* HCOOH adsorbed on a bare NiSi(010) slab, Pnma convention with the shortest lattice constant along b, coverage 0.89 per nm², intact: vdW-DF2 (remark: the thin slab distorts; the surface is metastable, as it has a lower form) shortest bond from adsorbate O to surface Si 1.71 Å
* the reaction AlI2* → AlI* + I* on Al/Ir-terminated IrAl(110): rev-vdW-DF2 (remark: this method missed its lab check; DFT didn't follow the whole path) activation barrier from the adsorbed reactant 0.14 eV
* amorphous gallium-zinc oxide (1:1 Ga:Zn), O atom (bonded to 3 Ga; 3.51 Å from the defect) at interstitial H (charge -1; as H on metal; nearest metals Zn at 1.6 Å, Ga at 2.2 Å, Ga at 2.4 Å, Ga at 2.9 Å and Ga at 3.0 Å): DFT-r2SCAN (remark: not checked against measurements; a learned potential made the glass; usually not the lowest form at this charge; without the cell's charged background, about 0.2 eV higher per unit of positive charge; with the core hole its sign may differ) initial-state O 1s binding-energy shift (relative to its element's mean in the defect-free film) 0.13 eV, initial-state O 1s binding-energy shift (relative to the same atom without the defect) 0.01 eV
* an isolated pair of neutral Xe and Re atoms, lowest electronic state found, classical scattering by the repulsive part of the potential, by centre-of-mass energy: scalar-relativistic PBE0 (remark: not checked against measurements) momentum-transfer cross section (at 100 eV) 5.92 Å², momentum-transfer cross section (at 300 eV) 3.83 Å², momentum-transfer cross section (at 1000 eV) 2.18 Å², momentum-transfer cross section (at 3000 eV) 1.23 Å²
* rutile TiO2 with 2 Sc for Ti and 1 O vacancy in 8 formula units, lowest arrangement found, (001) film at +2% biaxial strain, space group Imm2, the ideal rutile cell's axes a ≤ b, single domain at 0 K and fixed strain: DFT (LDA) (remark: the same calculation in r2SCAN+rVV10 missed its lab check; undoped rutile TiO2 comes out much too soft) mean static permittivity 43.3, static permittivity normal to the film 37.7, static permittivity along a 46.1, static permittivity along b 46.1, static permittivity along c 37.7
* CH3CHCH/Mo(111): r2SCAN+rVV10//rev-vdW-DF2 (remark: the same calculation in rev-vdW-DF2 missed its lab check) formation energy (against CH4(g) and H2(g)) 1.90 eV
* Hf0.5Zr0.5O2 + 6.25 at.% Yb (cation basis), orthorhombic Pbca, antipolar, with 1.56% of O sites empty to balance the dopant charge, stress-free, one quasi-random Hf15Zr15Yb2O63 cell: HSE06 on r2SCAN+rVV10 geometries (remark: not checked against measurements; 4f levels left out) calculated band gap (counting any defect levels) 5.0 eV
* (11-20)-plane 180° domain wall of wz-Al0.583Sc0.417N, the armchair inversion boundary, one random arrangement of 240 sites: LDA on r2SCAN+rVV10 geometries (remark: not checked against measurements) wall energy 173 mJ/m², mean barrier for the wall to move one step, held flat 128 mJ/m²
* Al0.75Sc0.25N in the flat-layer P6_3/mmc-type hexagonal structure (planarity imposed), 8.33% of cation sites occupied by Y, clamped to the wurtzite phase's (0001) plane at -2% biaxial strain, one quasi-random Al32Sc12Y4N48 cell: DFT-r2SCAN (remark: not checked against measurements) energy relative to the wurtzite film 425.2 meV per formula unit
* gaseous ReF4⁻, triplet, anion of: rhenium tetrafluoride: ωB97X-D3(BJ) (remark: a ground state's spin is unsure) Hirshfeld charge on the Re atom 0.18 e, Hirshfeld charge on each F atom -0.30 e, Hirshfeld spin population on the Re atom 1.71, Hirshfeld spin population on each F atom 0.07
* amorphous In-Ga-Zn oxide (In:Ga:Zn = 1:3:6), Zn atom (bonded to 4 O; 3.75 Å from the defect) at an O vacancy holding one H (charge +1; as H on metal; the missing O was bonded to 2 Ga and 2 Zn; nearest metals Ga at 1.9 Å, Zn at 2.1 Å, Zn at 2.5 Å, Ga at 3.0 Å and Zn at 3.1 Å): HSE06 on r2SCAN geometries (remark: such values missed their lab check; a learned potential made the glass) quadrupole coupling C_Q of ⁶⁷Zn 26.1 MHz
* hexagonal molybdenum phosphide (P-6m2): rev-vdW-DF2 (remark: not checked against measurements) energy of formation (from solid Mo and black phosphorus) -0.7 eV per atom
* tetragonal ditantalum silicide (I4/mcm), Si_i center: RPBE (remark: the same calculation in r2SCAN missed its lab check on diffusion in compounds; a lower path may exist) migration barrier (in the basal plane) 2.05 eV, activation energy of diffusion, formation plus migration (in the basal plane, stoichiometric crystal at 300 °C) 7.03 eV
* S vacancy near the a-Al2O3/monolayer-MoS2 interface, 1.5 Å into the monolayer MoS2 from interface 1, total charge 0, reaction: the S vacancy + H2 → 2 H on its cations: r2SCAN+rVV10 (remark: one path at one site in one model; a lower spin state wasn't relaxed; not checked against measurements) energy of the transition state relative to the neutral site alone and H2 in the gas 0.68 eV
* H/Ge(100)-(2×1) at one H per dimer atom, reaction Ge-H* + SnCl4 → Ge-SnCl3* + HCl, 1.28 nm² cell: ωB97M-V//r2SCAN+rVV10 (remark: not checked against measurements) reaction energy (from the separated reactants to the separated products) -0.61 eV
* A15 trimolybdenum silicide (Pm-3n): RPBE (remark: not checked against measurements) squared Drude plasma energy 31.0 eV²
* cubic iron (Im-3m), C–vacancy complex, ferromagnetic, C next to 5 Fe: RPBE shortest C-Fe distance 1.93 Å, distance of C from the nearest ideal Fe site (a vacated one) 1.14 Å
* 4H-silicon carbide (P6_3mc), Cl_i center, in the lowest form on its migration path: DFT-r2SCAN (remark: a rival form or path lies close; not checked against measurements) relaxation volume (charge -1, Fermi level at the valence band top) 19.5 Å³, relaxation volume (charge -1, Fermi level at the conduction band bottom) 19.1 Å³
* amorphous indium-zinc oxide (1:1 In:Zn), O atom (bonded to 3 In and 1 Zn; 3.63 Å from the defect) at interstitial H (charge +1; as a hydroxyl; nearest metals In at 2.5 Å, In at 2.6 Å, In at 2.9 Å, In at 3.2 Å and Zn at 3.2 Å): DFT-r2SCAN (remark: such values missed their lab check; a learned potential made the glass; includes a lasting rearrangement of the glass) quadrupole coupling C_Q of ¹⁷O -2.77 MHz, field-gradient asymmetry η 0.71
* the reaction CNC(CH2)NC* → CH2CNC* + CN* on Ru(0001) precovered with 7.9 CH per nm², 1.02 nm² cell: harmonic transition-state theory on rev-vdW-DF2 (remark: this method missed its lab check on clean surfaces' barriers; the layer rearranges into a lower form than its reference; the layer has a lower arrangement that the search missed; counts from the reactant's rearranged layer) log10 of the forward rate constant in s⁻¹ (200 °C) 1.2, log10 of the forward rate constant in s⁻¹ (300 °C) 3.4, log10 of the forward rate constant in s⁻¹ (400 °C) 5.0, log10 of the backward rate constant in s⁻¹ (300 °C, per site at unit coverages) 3.5
* Cu (Fm-3m), adsorbed atomic H on the (111) surface, unreconstructed, with the A step (close-packed, with a square microfacet), on the vicinal (557) surface with terraces 12.4 Å wide, one H per 7.6 Å of step, with H at the step, in an fcc hollow, bonded to 1 Cu of the step's edge and 2 Cu of the terrace: DFT-PBEsol height above the unrelaxed step edge 0.93 Å, offset from the unrelaxed step edge towards the lower terrace -1.49 Å, shortest H-Cu distance 1.72 Å
* single Sn atom on freestanding 1H-MoSe2 monolayer with an Se divacancy formed by removing the top and bottom Se atoms of one column: HSE06+rVV10 on r2SCAN+rVV10 geometries (remark: the same calculation in r2SCAN+rVV10 missed its lab check) binding energy (at its deepest site, against the free atom, positive if bound) 3.46 eV, energy relative to the free atom (at the transition state for passing through) -1.35 eV, energy relative to an adatom on the pristine sheet (at its deepest site) -2.35 eV, energy relative to an adatom on the pristine sheet (at the transition state for passing through) -0.24 eV
* otherwise H-covered Si(001)-2×1, reaction SnCl4(g) → SnCl3* + Cl* (dissociative adsorption) at neighbouring atoms of two dimers in one row (bare Si and bare Si), 2.36 nm² cell: r2SCAN+rVV10 zero-point correction to the reaction energy (from the separated reactants to the product) 0.04 eV
* wz-GaN:Mg,Ta with 16.7% Mg and 8.33% Ta as percentages of all cation sites, stress-free, one quasi-random Ga36Mg8Ta4N48 cell: DFT (LDA) (remark: not checked against measurements) longitudinal sound speed along c at open circuit 7.25 km/s
* AlN(10-10), with one NH2 on each top Al and one H on each top N, Si atom (in ClH2Si; bonded to 2 H and Cl, and to 2 N of the surface) of the adsorbed product of the step N-H* + SiH2Cl2 → N-SiH2Cl* + HCl, coverage 1.08 per nm²: PBEsol ΔSCF on r2SCAN+rVV10 geometries (remark: not checked against measurements; the product may have lower forms) core-level Si 2p3/2 binding-energy shift (relative to Si bonded to 2 H and 2 Cl in gaseous SiH2Cl2) -3.74 eV
* the reaction Al(N(CH3)2)(EtCp)* → Al(N(CH3)2)* + (EtCp)* on Al-terminated RuAl(100): optB88-vdW//rev-vdW-DF2 (remark: this method puts whole depositions too far uphill) reaction energy (each species adsorbed separately) 0.17 eV
* NbSi2 (P6222), Nb on Si's site: RPBE + dilute-defect thermodynamics (remark: not checked against measurements) effective formation energy at low temperature (stoichiometric crystal) 3.22 eV
* wurtzite GaN alloyed with In at 8.33% of the cation sites, (0001) film at +3% biaxial strain, one quasi-random Ga44In4N48 cell: r2SCAN+rVV10 (remark: not checked against measurements) lattice constant a 3.303 Å, lattice constant c 5.136 Å
* wurtzite gallium nitride, Pt_i center, charge +2, atom: Ga with 3 N at 1.86 to 2.08 Å and 1 Pt at 2.32 Å, 2.3 Å from the defect: PBEsol ΔSCF on r2SCAN geometries (remark: such values missed their lab check, which had only other elements) core-level Ga 2p binding-energy shift (relative to the perfect crystal) 1.32 eV
* isolated neutral K–W diatomic system, lowest electronic state found, positive if the W end is positive: scalar-relativistic r2SCAN dipole moment (1.3 Å apart) 0.02 D, dipole moment (1.4 Å apart) -0.45 D, dipole moment (1.5 Å apart) -1.01 D, dipole moment (1.6 Å apart) -1.89 D, dipole moment (1.8 Å apart) -5.70 D, dipole moment (2 Å apart) -5.89 D
* W_Se–V_Se complex with both defects in the same Se plane of free-standing monolayer 2H-WSe2: DFT-HSE06 (remark: not checked against measurements) formation energy when neutral (from bcc W and solid Se) 8.51 eV, formation energy when neutral (W-rich) 6.57 eV, formation energy when neutral (Se-rich) 10.46 eV
* isolated neutral F–Ni diatomic system, lowest electronic state found, relative to the separate atoms: scalar-relativistic LDA (remark: not checked against measurements) interaction energy (0.4 Å apart) 962.3 eV, interaction energy (0.45 Å apart) 666.5 eV, interaction energy (0.5 Å apart) 471.2 eV, interaction energy (0.6 Å apart) 250.1 eV, interaction energy (0.7 Å apart) 141.5 eV, interaction energy (0.8 Å apart) 82.72 eV